## WMoVSe6 in Cm
r2SCAN+D3(BJ) results
unit cell dimension a: 13.01 Å
b-axis length: 3.303 Å
c-axis length: 9.988 Å
volumetric mass density: 7.293 g/cc
mean NN distance: 2.499 Å
β (conventional cell): 121.4 degrees

## YScN2 in P2/m
r²SCAN results
unit cell dimension a: 5.775 Å
b-axis length: 3.327 Å
c-axis length: 8.144 Å

## AuAg2SiSe4 in I-42m, Al incorporated on the Si sublattice, on 1 of 4 sublattice sites
r²SCAN results
unit cell dimension a: 5.841 Å
c-axis length: 11.70 Å
average distance from the impurity site to the 4 nearest atoms: 2.376 Å
relative variation of the volume per atom: 0.445 %

## pyrochlore Y2Mo2O7, Ca incorporated on the Y sublattice, on 1 of 8 sublattice sites
r²SCAN results
unit cell dimension a: 10.27 Å
average distance from the impurity site to the 8 nearest atoms: 2.486 Å
relative variation of the volume per atom: 0.100 %